DFT results

Formula & System & Theory & Remark & log10 of the uptake rate ratio of Cu(111) to HfO$_{2}$ at 150 °C \\
\hline
bare Cu(111) versus amorphous HfO2 with 6.7 OH per nm² & initial uptake of tetrakis(tert-butoxo)hafnium after the inhibitor acetylacetone (enol) (100 Pa; a layer with a one-molecule gap in each cell wherever it stays), precursor at 10 Pa & transition-state theory on rev-vdW-DF2//r2SCAN+rVV10 (no better than guessing on published processes) & this method missed its lab check on sticking probabilities; first steps on ideal surfaces, not a film's selectivity; one patch of a glass that a learned potential made; this approach missed its lab check on selectivity; uptake on Cu(111) may be too high; uptake on HfO2 is rough & 21.5 \\